DFT results

CaCuAs [P63/mmc]; DFT (r2SCAN); formation energy -0.95 eV per atom
Cs₂IrOCl₅ [Cmcm]; DFT (r2SCAN); formation energy -1.42 eV per atom
ZnSbAs [R3m]; rev-vdW-DF2; formation energy 0.13 eV per atom
Ti₂WPd [P4/mmm]; DFT (r2SCAN); formation energy -0.35 eV per atom